DFT (r2SCAN) gives the neutral antimony vacancy (site 3 of 8) in ordered In0.875Al0.125Sb in P1, no. 1 (supercell of 32 atoms) a theoretical gap between filled and empty levels of 0.000 eV.
DFT (LDA) predicts that P substituting for S in Sn3S2Se4 in P-3m1 (25% P) has a theoretical gap between filled and empty levels of 0.000 eV.
hybrid DFT (HSE06) predicts that substitutional ruthenium on the hafnium site in hafnon (hafnium orthosilicate) (1 in every 8 substituted) has a theoretical gap between filled and empty levels of 2.688 eV, a net spin moment of the cell of 4 μB and a largest spin moment on one atom of 3.044 μB.
DD-RSH-CAM predicts that substitutional boron on the silicon site (6-fold site) in BaSi4O9 in P-6c2, no. 188 (1 in every 8 substituted) has a theoretical gap between filled and empty levels of 5.449 eV, a net spin moment of the cell of 1 μB and a largest spin moment on one atom of 0.725 μB.
DD-r2SCANH predicts that Mo substituting for Ta in TaO2F in Ima2 (1 in 8) has a theoretical gap between filled and empty levels of 2.361 eV and a largest spin moment on one atom of 0.806 μB.
hybrid DFT (HSE06) gives a neutral Cd vacancy (site 2 of 3) in MgCd3SeTe3 in Pmm2 (32-atom cell) a theoretical gap between filled and empty levels of 0.000 eV.
DFT (PBEsol) gives the neutral arsenic vacancy (8-fold site) in TaAs2 (tantalum diarsenide) in C2/m, no. 12 (supercell of 36 atoms) a theoretical gap between filled and empty levels of 0.000 eV.
DFT (r2SCAN) gives the neutral phosphorus vacancy (site 3 of 4) in ordered AlP0.75As0.25 in Amm2, no. 38 (supercell of 32 atoms) a theoretical gap between filled and empty levels of 0.000 eV.